Simulation summary

PET-MAD-S 1.6 (machine-learned potential) predicts that alpha-B in R-3m (-2.4% biaxial strain in the (10-10) plane, other dimensions held) has an energy relative to the unstrained cell of 13.39 meV/atom and a mean in-plane stress, positive in tension of -12.97 GPa.
PBEsol predicts that ordered Hf$_{0.5}$Zr$_{0.5}$O$_{2}$ in No. 166 (at 4.5 gigapascals) (remark: without LO-TO splitting) has a highest zone-center phonon frequency of 603 cm⁻¹.
PET-MAD-S 1.6 (machine-learned potential) gives VW$_{3}$CN$_{3}$ in No. 156 a volume of 9.9 Å³ per atom.
r2SCAN gives ScNb$_{3}$ in No. 10 a density of states within about 0.2 eV of the Fermi level of 1.256 states/eV per atom.